Task: estimate the r2SCAN result for an aluminum–vacancy defect pair (Al(Zn)–V(Ga)) in monoclinic IGZO [P2/m, monoclinic] (alloy with ordered site occupancy) (remark: Al_Zn–v_Ga(-2) can rearrange into a lower defect; Al_Zn–v_Ga can rearrange into a lower defect; v_Ga can rearrange into a lower defect).
Answer: binding energy (positive if they attract) (Al_Zn(+1) + v_Ga(-3) → Al_Zn–v_Ga(-2)) 1.39 eV